Simulation summary

compound & system & functional & remark & result \\
\hline
Sc at the (10-12)[1-210] symmetric tilt grain boundary of hcp Ru & 1 solute atom per 0.69 nm² & r²SCAN & not checked against measurements & ΔE_seg,FS from substitutional bulk Ru, minimum-energy site on either fracture surface, negative if bound -2.02 eV \\
Co at the Ru(0001)/Ta-terminated WC-type TaN(0001) coincidence interface & A = 1.01 nm² per solute, coincidence lattice of 16:13 surface meshes, azimuthal rotation 13.9°, TaN strained by 2.2% and 2.2% & r²SCAN & not checked against measurements; an idealized interface, with no sites tried inside the TaN; the host has moments that may be an artifact; the conductor would break within itself first & E_seg^FS, solute from a bulk substitutional site in Ru to the Ru fracture surface (negative = binding) -0.41 eV \\